Simulation summary

crystal; symmetry; experiment; method; result
monoclinic K2 Na1 O4 V1; C2/m; -; hybrid DFT (HSE06); computed Eg (direct) 5.64 eV
h-WO3; P6/mmm; WO3 (P21/c): smallest direct gap 3.5 eV (direct optical gap, photoelectrochemical); DFT-PBE; computed Eg (direct) 1.39 eV
FeVWO7; R3; -; r2SCAN+U; computed Eg (direct) 2.54 eV
BiCuMo2O8; I-4; -; hybrid DFT (HSE06); computed Eg (direct) 2.22 eV
rhombohedral Bi2 Pb3 Se4 Te2; R-3m; -; hybrid DFT (HSE06); computed Eg (direct) 0.74 eV
orthorhombic In1 K2 Li3 Te4; Ibam; -; HSEsol; "computed Eg (direct) 2.48 eV; computed band gap including spin-orbit coupling 2.21 eV; mass density 4.00 g/cm^3; signed distance to the hull of all other phases (positive above) -8 meV atom⁻¹"
tetragonal Mn1 Na2 S4 Sn1; I-4; NaSn0.5Mn0.5S2 (alloy, trigonal, R-3m): band gap 0.7 eV; DFT (r2SCAN); computed Eg (direct) 2.11 eV
rhombohedral Li7 N1 O2; R3m; -; hybrid DFT (HSE06); "computed Eg (direct) 3.27 eV; mass density 1.89 g/cm^3; signed distance to the hull of all other phases (positive above) 65 meV atom⁻¹"
hexagonal Be1 K1 P1; P-6m2; -; LAK; computed Eg (direct) 1.95 eV
orthorhombic Mg2 N2 Pd1; Cmc2_1; -; HSEsol; "computed Eg (direct) 2.86 eV; mass density 5.55 g/cm^3; signed distance to the hull of all other phases (positive above) 241 meV atom⁻¹"
monoclinic Ca2 Ni1 O6 W1; P2_1/c; -; DFT (r2SCAN); computed Eg (direct) 2.65 eV
TlCuTe4; P212121; -; hybrid DFT (HSE06); computed Eg (direct) 0.68 eV
orthorhombic F1 In1 O1; Fddd; -; hybrid DFT (HSE06); computed Eg (direct) 3.65 eV
cubic Br3 Cd1 Rb1; Pm-3m; -; hybrid DFT (HSE06); computed Eg (direct) 2.56 eV
tetragonal K1 La1 O5 Rb1 Ta1; P4/nmm; -; DFT (r2SCAN); computed Eg (direct) 3.68 eV
tetragonal Cd4 K1 P3; P4/mmm; -; DFT (r2SCAN); computed Eg (direct) 0.70 eV